Simulation summary

BiSbSe3 (space group #62) by GGA-PBE -> a-axis length 12.76 Å, b-axis lattice constant 4.099 Å, length of lattice vector c 11.59 Å, density 6.219 g/cm3, nearest-neighbor distance averaged over all atoms 2.731 Å, shortest interatomic distance 2.621 Å
cubic Laves phase ZrNi2, Sc substitutional on Zr, 25% Sc-doped by GGA-PBEsol -> DOS within ~0.4 eV of EF 0.907 states/eV per atom